Calculated properties

[r2SCAN] monoclinic Ca₂Pd₂Sb (calcium palladium antimonide) (space group C2/c): CIE 1976 lightness = 74, CIE a* = 2, b* value = 1, chroma C* = 2
[r²SCAN+rVV10] rhombohedral Y₄Se₃ (yttrium selenide) (space group R3̄m): CIE 1976 lightness = 81, CIE a* = -4, b* value = 35, chroma C* = 36
[r2SCAN] trigonal intermetallic Y₂Ga₆Al (space group P3̄m1): CIE 1976 lightness = 84, CIE a* = -2, b* value = 1, chroma C* = 2
[r2SCAN] tetragonal intermetallic Sr₂Zn₃In₄Ga (space group P4̄m2): CIE 1976 lightness = 81, CIE a* = 4, b* value = -1, chroma C* = 4
[r2SCAN] tetragonal intermetallic LaY₃Cu₂ (space group P4/mmm): CIE 1976 lightness = 81, CIE a* = -3, b* value = 6, chroma C* = 7
[r2SCAN] hexagonal intermetallic SmCd₂ (space group P6/mmm): CIE 1976 lightness = 74, CIE a* = 6, b* value = 3, chroma C* = 7
[r2SCAN] HfPdAu (space group P4/nmm): CIE 1976 lightness = 71, CIE a* = -1, b* value = -3, chroma C* = 3
[r2SCAN] orthorhombic intermetallic SrMg₂Pt (space group Cmcm): CIE 1976 lightness = 81, CIE a* = 2, b* value = 6, chroma C* = 6
[r2SCAN] LaY3Ga4 (space group P4/mmm): CIE 1976 lightness = 84, CIE a* = -1, b* value = -1, chroma C* = 1
[r2SCAN] full-Heusler Pd₂MnSn: CIE 1976 lightness = 69, CIE a* = 12, b* value = 7, chroma C* = 14
[r2SCAN] tetragonal intermetallic MoPt₂Zn (space group P4/mmm): CIE 1976 lightness = 80, CIE a* = 2, b* value = 0.00, chroma C* = 2
[r2SCAN] tetragonal Sc₂Mg₂Cu₂AgZn (space group P4̄m2): CIE 1976 lightness = 74, CIE a* = 6, b* value = 9, chroma C* = 11
[r2SCAN] tetragonal CaGeAs (space group P4/nmm): CIE 1976 lightness = 73, CIE a* = -6, b* value = 7, chroma C* = 10
[r2SCAN] tetragonal Y₄Ga₂O (yttrium gallium oxide) (space group I4/mmm): CIE 1976 lightness = 74, CIE a* = 2, b* value = 5, chroma C* = 5
[r2SCAN] rhombohedral intermetallic LaNiGa₂ (space group R3̄m): CIE 1976 lightness = 74, CIE a* = 3, b* value = 1, chroma C* = 3
[r2SCAN] NiPdZnGa (space group F-43m): CIE 1976 lightness = 72, CIE a* = 6, b* value = -3, chroma C* = 7